Computed values

crystal, symmetry, system, method, thermopower S with 1e+18 carriers/cm³ at 900 K [μV/K], thermopower S with 1e+19 carriers/cm³ at 900 K [μV/K], thermopower S with 1e+20 carriers/cm³ at 900 K [μV/K], thermopower S with 1e+21 carriers/cm³ at 900 K [μV/K]
La2ZnTiO6, P21/c, electrons, HSE06+SOC, -821, -622, -424, -228
tetragonal CsAuI3 perovskite, -, free holes, HSE06+SOC, 137, 410, 246, 81